Computed values

Formula & Case & Theory & Remark & Result \\
\hline
α-quartz SiO$_2$ & sulfur-tin pair (SO–SnSi), net spin 1 μB at charge +1 and 0 μB at charge 0 & DD-r2SCAN & such values missed their lab check & spectral width of the emission at T = 0 K (e⁻ capture, initial q = +1) 0.57 eV; photoluminescence linewidth at 0 K for recombination of a valence-band hole with the defect in charge state 0 0.55 eV \\
a-HfO$_2$ functionalized with OH at 6.7 groups/nm² & Si atom (bonded to 3 Cl and Si) of intact adsorbed Si2Cl6, coverage 0.84 per nm² & PBEsol ΔSCF on r2SCAN+rVV10 geometries & its lab check passed, but had no case like this; one small patch, and a learned potential made the glass; at best metastable, as a reacted form is lower & BE(Si 2p3/2) relative to E$_{vac}$ of the surface prior to adsorption (single-line experimental calibration) 106.36 eV \\